Computed values

HISS run on Cs2SrZn2S4 (space group C2/m), (010) surface, 8.1 Å film (remark: doubtful: it includes the strain energy of another functional's geometry) finished: γ_surf = 0.50 J/m²
MACE-MPA-0 (machine-learned potential) run on BaSnZn (11-20) (space group P6_3/mmc), d_slab = 9.3 Å finished: γ_surf = 0.62 J/m²
SOGGA run on SbSiTi (100) (space group P4/nmm), d_slab = 10.8 Å (remark: doubtful: it includes the strain energy of another functional's geometry) finished: γ_surf = 1.76 J/m²
HSE06 run on MgPb2S2Se (10-10) (space group P-3m1), d_slab = 14.0 Å finished: γ_surf = 0.36 J/m²
r2SCAN run on As2AuBa2Cu (11-20) (space group P-6m2), d_slab = 11.0 Å finished: γ_surf = 0.70 J/m²
PBEsol+D3(BJ) run on AgHS (110) (space group Ama2), d_slab = 10.8 Å (remark: doubtful: it includes the strain energy of another functional's geometry) finished: γ_surf = 0.34 J/m²
vdW-DF run on Ba2F6Pb (001) (space group Immm), d_slab = 6.4 Å (remark: doubtful: it includes the strain energy of another functional's geometry) finished: γ_surf = 0.64 J/m²
r2SCAN+D3(BJ) run on β-rubidium silanide (001), d_slab = 13.2 Å finished: γ_surf = 0.26 J/m²
rev-vdW-DF2 run on MgPt2Ta (110) (space group P4/mmm), d_slab = 12.1 Å (remark: doubtful: it includes the strain energy of another functional's geometry) finished: γ_surf = 2.14 J/m²
PBEsol run on Ba2O7Ta2 (110) (space group C2/m), d_slab = 12.4 Å finished: γ_surf = 0.45 J/m²
r2SCAN+SOC run on AuCuHfIn (110) (space group F-43m), d_slab = 6.9 Å (remark: doubtful: it includes the strain energy of another functional's geometry) finished: γ_surf = 1.34 J/m²
r2SCAN run on AlCaIr2Nb (100) (space group I-4m2), d_slab = 4.1 Å finished: γ_surf = 1.66 J/m²